DFT results

tetragonal HfPt$_{2}$ in I4/mmm, No. 139 / r2SCAN / calculated density 18.33 g cm⁻³ / energy above the lowest-energy combination of other phases 69 meV/atom / E$_{coh}$ 7.02 eV atom⁻¹ / density of states at the Fermi level 0.51 per eV per atom
hexagonal MgTaON in P6$_{3}$mc, No. 186 / r2SCAN / calculated density 9.68 g cm⁻³ / energy above the lowest-energy combination of other phases 216 meV/atom / E$_{coh}$ 6.27 eV atom⁻¹
cubic ordered Cd$_{0.875}$Zn$_{0.125}$Te in F$\bar{4}$3m, No. 216 / r2SCAN+rVV10 / calculated density 5.76 g cm⁻³ / energy above the lowest-energy combination of other phases 7 meV/atom / E$_{coh}$ 2.45 eV atom⁻¹
monoclinic Hg$_{2}$Al$_{2}$Te$_{5}$ in C2, No. 5 / r2SCAN+rVV10 / calculated density 6.20 g cm⁻³ / energy above the lowest-energy combination of other phases 4 meV/atom / E$_{coh}$ 2.77 eV atom⁻¹
monoclinic ThHfO$_{4}$ in P2/c, No. 13 / r2SCAN / calculated density 9.68 g cm⁻³ / energy above the lowest-energy combination of other phases 48 meV/atom / E$_{coh}$ 7.90 eV atom⁻¹
tetragonal La$_{2}$AlO$_{3}$N in I4mm, No. 107 / r2SCAN / calculated density 6.71 g cm⁻³ / energy above the lowest-energy combination of other phases 48 meV/atom / E$_{coh}$ 6.59 eV atom⁻¹
orthorhombic Na$_{2}$LiBa$_{4}$AgTe$_{4}$F$_{4}$ in P222, No. 16 / r2SCAN+rVV10 / calculated density 5.23 g cm⁻³ / energy above the lowest-energy combination of other phases 29 meV/atom / E$_{coh}$ 4.31 eV atom⁻¹
orthorhombic Cu$_{2}$SiSe$_{3}$ in Cmc2$_{1}$, No. 36 / r2SCAN+rVV10 / calculated density 5.32 g cm⁻³ / energy above the lowest-energy combination of other phases 21 meV/atom / E$_{coh}$ 3.87 eV atom⁻¹; vs lab value: Cu2SiSe3 (β, monoclinic, Cc): density = 5.237 g/cm³ (X-ray density)
tetragonal Na$_{4}$Ag$_{2}$FeCl$_{8}$ in I4/mmm, No. 139 / r2SCAN+rVV10 / calculated density 3.23 g cm⁻³ / energy above the lowest-energy combination of other phases 8 meV/atom / E$_{coh}$ 3.30 eV atom⁻¹
Na2In2Te3 in C2/m / r2SCAN / calculated density 4.65 g cm⁻³ / energy above the lowest-energy combination of other phases -20 meV/atom / E$_{coh}$ 2.75 eV atom⁻¹
trigonal Na$_{2}$Ra$_{2}$BaHgAs$_{2}$S$_{2}$ in P$\bar{3}$m1, No. 164 / r2SCAN / calculated density 5.30 g cm⁻³ / energy above the lowest-energy combination of other phases 21 meV/atom / E$_{coh}$ 3.26 eV atom⁻¹
triclinic titanium tetrafluoride in P1, No. 1 / r2SCAN+U+rVV10 / calculated density 2.93 g cm⁻³ / energy above the lowest-energy combination of other phases 33 meV/atom; vs lab value: TiF4 (Pnma): density = 2.84 g/cm³ (powder, 283 K)
monoclinic RuTaO$_{5}$ in P2/c, No. 13 / r2SCAN / calculated density 7.61 g cm⁻³ / energy above the lowest-energy combination of other phases 21 meV/atom / E$_{coh}$ 6.10 eV atom⁻¹
orthorhombic Cu$_{2}$Si$_{5}$O$_{11}$ in P222$_{1}$, No. 17 / r2SCAN+U+rVV10 / calculated density 2.72 g cm⁻³ / energy above the lowest-energy combination of other phases 63 meV/atom
4H-SnS2 in P63mc / r2SCAN+rVV10 / calculated density 4.38 g cm⁻³ / energy above the lowest-energy combination of other phases -86 meV/atom / E$_{coh}$ 3.73 eV atom⁻¹; vs lab value: SnS2 (P-3m1): density = 4.5 g/cm³ (288 to 298 K), cohesive energy = 3.49 eV per atom (heats of formation)
monoclinic double perovskite strontium gadolinium tantalate / r2SCAN+rVV10 / calculated density 7.12 g cm⁻³ / energy above the lowest-energy combination of other phases -36 meV/atom / E$_{coh}$ 6.82 eV atom⁻¹
tetragonal Sc$_{5}$ON$_{4}$ in I4/m, No. 87 / r2SCAN / calculated density 4.38 g cm⁻³ / energy above the lowest-energy combination of other phases -1 meV/atom / E$_{coh}$ 6.67 eV atom⁻¹ / density of states at the Fermi level 0.15 per eV per atom
triclinic Ni$_{3}$CrMoO$_{8}$(SO$_{4}$) in P$\bar{1}$, No. 2 / r2SCAN+D4 / calculated density 4.45 g cm⁻³ / energy above the lowest-energy combination of other phases 12 meV/atom
monoclinic yttrium(III) telluride in C2/m, No. 12 / r2SCAN+rVV10 / calculated density 5.32 g cm⁻³ / E$_{coh}$ 4.84 eV atom⁻¹ / density of states at the Fermi level 0.034 per eV per atom
K3CaY3Sc6Ni6Bi8Se3 in P3m1 / r2SCAN+rVV10 / calculated density 6.23 g cm⁻³ / energy above the lowest-energy combination of other phases 54 meV/atom / E$_{coh}$ 4.36 eV atom⁻¹ / density of states at the Fermi level 0.13 per eV per atom
gamma-manganese selenide / r2SCAN+rVV10 / calculated density 4.51 g cm⁻³ / energy above the lowest-energy combination of other phases 25 meV/atom / E$_{coh}$ 3.98 eV atom⁻¹; vs lab value: MnSe (cubic, Fm-3m): density = 5.45 g/cm³ (298 K); MnSe (α, Fm-3m): cohesive energy = 697.9 kJ/mol (0 K, mass spectrometry)
Hf32C31 in Pm-3m / r2SCAN / calculated density 12.63 g cm⁻³ / E$_{coh}$ 8.06 eV atom⁻¹ / density of states at the Fermi level 0.125 per eV per atom
La3Y2Ge3 in P63/mcm / r2SCAN / calculated density 5.95 g cm⁻³ / E$_{coh}$ 4.79 eV atom⁻¹ / density of states at the Fermi level 0.605 per eV per atom
Bi2SeS2 in Pnma / r2SCAN+rVV10 / calculated density 7.14 g cm⁻³ / energy above the lowest-energy combination of other phases 4 meV/atom / E$_{coh}$ 3.23 eV atom⁻¹